Simulation summary

At the LAK on r²SCAN geometries level, an O atom (bonded to 3 In; 3.16 Å from the defect) at an O vacancy (charge 0; the missing O was bonded to 3 In; nearest metals In at 1.6 Å, In at 1.7 Å, In at 2.0 Å and In at 3.8 Å) in amorphous In-Zn-O with In:Zn = 5:1 (remark: such values missed their lab check; a learned potential made the glass) shows a ¹⁷O quadrupolar coupling constant C_Q of 5.27 MHz.
At the LAK on r²SCAN geometries level, an O atom (neighbours Ga at 1.97 Å (which has 4 O), Zn at 2.00 Å (5 O), Ga at 2.04 Å (5 O), In at 2.16 Å (6 O); H at 2.25 Å; 2.25 Å from the defect) at interstitial H (charge -1; as H on metal; nearest metals Ga at 1.6 Å, Ga at 1.8 Å, Zn at 2.8 Å, Ga at 3.1 Å and In at 3.2 Å) in amorphous InGaZnO_x (In/Ga/Zn molar ratio 1/4/1) (remark: such values missed their lab check; a learned potential made the glass; usually not the lowest form at this charge) shows a ¹⁷O quadrupolar coupling constant C_Q of 2.98 MHz and an electric field gradient asymmetry parameter of 0.35.
According to LAK on r²SCAN geometries, an O atom (bonded to 1 In, 1 Ga and 2 Zn at 1.91 to 2.19 Å) in amorphous InGaZnO_x (In/Ga/Zn molar ratio 2/3/1) (quenched, defect-free, sample ID 6) (remark: such values missed their lab check; a learned potential made the glass) has a ¹⁷O quadrupolar coupling constant C_Q of 1.98 MHz.
At the LAK on r²SCAN geometries level, an O atom (bonded to 3 In and 1 Zn; 3.21 Å from the defect) at an O vacancy holding two H (charge 0; as two H on metals; the missing O was bonded to 4 In; nearest metals In at 2.1 Å, In at 2.3 Å, In at 2.4 Å, In at 2.8 Å and Zn at 3.7 Å) in amorphous In-Zn-O with In:Zn = 2:1 (remark: such values missed their lab check; a learned potential made the glass; the sign means little, as η is near 1) shows a ¹⁷O quadrupolar coupling constant C_Q of -1.42 MHz.
According to LAK on r²SCAN geometries, an O atom (bonded to 2 In and 1 Ga; 3.18 Å from the defect) at an O vacancy with one H 3.7 Å away (charge -1; as H on metal; the missing O was bonded to 1 In, 1 Ga and 1 Zn; the metals nearest to the vacant site are In at 2.2 Å, In at 2.6 Å, Ga at 3.3 Å, Zn at 3.6 Å and Ga at 3.8 Å) in amorphous InGaZnO_x (In/Ga/Zn molar ratio 2/1/1) (remark: such values missed their lab check; a learned potential made the glass; it may ionize in a larger cell; metals trap two of the electrons, and in HSE06 such forms are almost never as stable as charge +1; includes a lasting rearrangement of the glass) has a ¹⁷O quadrupolar coupling constant C_Q of 4.19 MHz.
At the r²SCAN with semicore states level, an O atom (bonded to 4 In at 2.14 to 2.21 Å) in In2O3 (amorphous) (quenched, defect-free, sample ID 5) (remark: such values missed their lab check; a learned potential made the glass) shows a ¹⁷O quadrupolar coupling constant C_Q of 1.52 MHz.
According to DFT (r2SCAN), an O atom (bonded to 1 In and 3 Zn; 2.54 Å from the defect) at an O vacancy holding two H (charge +2; as one H on metal and a hydroxyl; the missing O was bonded to 2 In and 2 Zn; nearest metals In at 2.1 Å, In at 2.1 Å, Zn at 2.2 Å, Zn at 2.5 Å and Ga at 3.4 Å) in amorphous InGaZnO4 (cooled at 3 K/ps) (remark: such values missed their lab check; a learned potential made the glass) has a ¹⁷O quadrupolar coupling constant C_Q of 2.84 MHz and an electric field gradient asymmetry parameter of 0.71.
At the DFT (r2SCAN) level, an O atom (bonded to 2 Ga; 3.37 Å from the defect) at interstitial H (charge -1; as H on metal; nearest metals Ga at 1.8 Å, In at 2.1 Å, In at 2.4 Å, In at 3.3 Å and Ga at 3.5 Å) in amorphous In-Ga oxide (In:Ga = 1:2) (remark: such values missed their lab check; a learned potential made the glass; usually not the lowest form at this charge; includes a lasting rearrangement of the glass; the sign means little, as η is near 1) shows a ¹⁷O quadrupolar coupling constant C_Q of -4.87 MHz and an electric field gradient asymmetry parameter of 0.99.